First-principles data

AgCuTiTe3 (C2/m) | DFT-r2SCAN | crystal density: 6.60 g/cm3 | energy relative to competing phases: 35 meV atom⁻¹ | cohesive energy per atom: 3.48 eV per atom
BiScCr2O8 (F222) | r2SCAN+U | crystal density: 5.22 g/cm3 | energy relative to competing phases: 114 meV atom⁻¹
Li$_{2}$CaSiO$_{4}$ (I$\bar{4}$2m, no. 121) | DFT-r2SCAN | crystal density: 2.96 g/cm3 | energy relative to competing phases: -18 meV atom⁻¹ | cohesive energy per atom: 5.55 eV per atom
Cu$_{3}$PS$_{4}$ (Pmn2$_{1}$, no. 31) | DFT-r2SCAN | crystal density: 4.24 g/cm3 | energy relative to competing phases: -64 meV atom⁻¹ | cohesive energy per atom: 3.73 eV per atom